compound & space group & system & theory & remark & surface energy [J/m²] \\
\hline
Ti$_{4}$WC$_{4}$N(101) surface & Cmcm & - & r2SCAN & - & 3.17 \\
Zr4Mn3Fe3Co2 & R-3m & (01-12) surface & r2SCAN & - & 2.18 \\
HfTa$_{2}$C$_{3}$(131) surface & C2/m & - & r2SCAN & - & 1.80 \\
Cs6TlPb5Br18 & P-1 & (012) surface & r2SCAN+rVV10 & may be polar & 0.28 \\
LuHfN$_{2}$(001) surface & I4$_{1}$/amd & - & r2SCAN & - & 1.57 \\
Sc2Co3Al9 & C2/c & (312) surface, no spin & r2SCAN & - & 2.01 \\
Lu$_{3}$CuGeS$_{7}$(10$\bar{1}$0) surface & P6$_{3}$ & - & r2SCAN & - & 0.65 \\
Tb5Ag2Sb & Fmmm & (311) surface & r2SCAN+rVV10 & - & 1.20 \\